Calculated properties

At the harmonic transition-state theory on r²SCAN+rVV10//rev-vdW-DF2 level, the loss of one Cl atom from adsorbed MoOCl3 to the Mo(110) surface, leaving MoOCl2* and Cl*, at a CO precoverage of 10.7 per nm² (periodic surface cell of 1.12 square nanometres) (remark: the same calculation in rev-vdW-DF2 missed its lab check on clean surfaces' barriers; the saddle has no imaginary mode on a rigid slab; may be too fast, as any rise to the separated fragments isn't counted) shows a log10 of the reaction probability per collision from the gas (300 °C, if the layer doesn't block it) of 0.0.